Simulation summary

A dilute Zr solute in ordered W0.875Mo0.125 (space group R-3m) was studied in r²SCAN, where its enthalpy of dissolution per Zr atom equals 0.13 eV, its solution enthalpy ΔH_sol of Zr at the solid solubility limit equals 0.53 eV and its relaxation volume of the Zr solute equals 4.6 Å³.